Calculated properties

* indium antimonide (space group F-43m, no. 216), In-site Zn at the (111) ISF, defect charge of -1: HSE06 on r2SCAN geometries (VASP) (remark: not checked against measurements; uncertain by about 0.005 eV from the potential step across the fault) segregation energy (on the site nearest the fault plane, negative if bound, from the side of the polar fault on which the guest's energy is lower) 0.031 eV, segregation energy (on the lowest site near the fault, negative if bound, from the side of the polar fault on which the guest's energy is lower) 0.014 eV
* elementary step *HBr → *Br + *H on the Al-terminated (110) surface of Al3Ti: optB88-vdW//rev-vdW-DF2 (remark: the same calculation in rev-vdW-DF2 missed its lab check) activation barrier from the adsorbed reactant 0.07 eV, energy of the transition state relative to the gas-phase reactant -0.24 eV